First-principles data

Formula, Method, Remark, Result
1L-PtS2/1L-PtTeSe, r²SCAN+rVV10 with HSE06 band edges, this method failed a lab check: barrier for holes, valence band step from PtS2 to PtTeSe 1.250 eV
Sb on InAlAs2(110), r²SCAN with HSE06 band edges, this method failed a lab check: a barrier's change between two contacts on one III–V crystal; this method failed a lab check: a barrier's change between two nitrides or other such compounds on Si or Ge, barrier height ΦBn 0.67 eV; barrier height ΦBp 0.69 eV
P6/mmm LaCu2(10-10) on P63/m Nb3S4(10-10), r²SCAN+rVV10, -, work of separation per unit area 1.97 J m⁻²; shortest interatomic distance across the interface 2.23 Å; work function of LaCu2 minus that of Nb3S4 -1.04 eV
NbAu2 on top of ZnO(0001), r²SCAN with HSE06 band edges, this method failed its lab check, barrier height ΦBn -0.61 eV; barrier height ΦBp 3.11 eV
MoSe2(0001)/ZnTe(110) junction, r²SCAN+rVV10, -, work of separation per unit area 0.21 J m⁻²; shortest interatomic distance across the interface 3.61 Å; interface dipole barrier 0.08 eV
1L-SnSe2/1L-Sb2Te2Se, r²SCAN+rVV10 with HSE06 band edges, "unreliable, as it has next to no gap; this method failed a lab check: barrier for holes", valence band step from SnSe2 to Sb2Te2Se 1.149 eV
GaAs0.375Sb0.625/Al0.9375Ga0.0625As0.5Sb0.5 on InAs0.3125P0.6875(110), HSE06+SOC, -, conduction band step from GaAs0.375Sb0.625 to Al0.9375Ga0.0625As0.5Sb0.5 0.453 eV; valence band step from Al0.9375Ga0.0625As0.5Sb0.5 to GaAs0.375Sb0.625 0.531 eV; computed energy gap of GaAs0.375Sb0.625 0.588 eV; computed energy gap of Al0.9375Ga0.0625As0.5Sb0.5 1.572 eV
GaN–a-P0.9Al0.1O2.4 interface, r2SCAN, a learned potential made the glass, insulator density 1.849 g/cm3; optical dielectric constant of the insulator 1.943
"WSi2 on top of Si(100), with As segregated at the interface", r2SCAN, -, interfacial energy 1.63 J m⁻²
CuBr(110)/GaP(110) interface, r²SCAN+rVV10 with HSE06 band edges, not checked against measurements, valence band step from GaP to CuBr -0.17 eV; conduction band step from GaP to CuBr -0.20 eV
hexagonal CdS(10-10)/Cu2HgSiSe4(010) interface, r²SCAN+rVV10 with HSE06 band edges, -, valence band step from Cu2HgSiSe4 to CdS -0.71 eV; conduction band step from Cu2HgSiSe4 to CdS 0.44 eV
1L-PtTeSe/1L-In2Se3-oct, r²SCAN+rVV10 with HSE06 band edges, -, conduction band step from In2Se3-oct to PtTeSe 0.788 eV
4H-SiC–a-BeSiO3 interface, r2SCAN, a learned potential made the glass, insulator density 2.253 g/cm3; optical dielectric constant of the insulator 2.289
MgWO4(110)/SrO2(001) junction, r²SCAN+rVV10, -, work of separation per unit area 0.50 J m⁻²; shortest interatomic distance across the interface 1.91 Å; interface dipole barrier 1.15 eV
Si0.1875Ge0.8125/Ge on Si0.5Ge0.5(001), HSE06+SOC, -, conduction band step from Si0.1875Ge0.8125 to Ge 0.065 eV; valence band step from Ge to Si0.1875Ge0.8125 -0.196 eV; computed energy gap of Si0.1875Ge0.8125 0.812 eV; computed energy gap of Ge 0.681 eV
P42/mnm MgF2(100) on P4/nmm PrOCl(001), r²SCAN+rVV10 with HSE06 band edges, 4f levels left out, valence band step from PrOCl to MgF2 -3.35 eV; conduction band step from PrOCl to MgF2 0.39 eV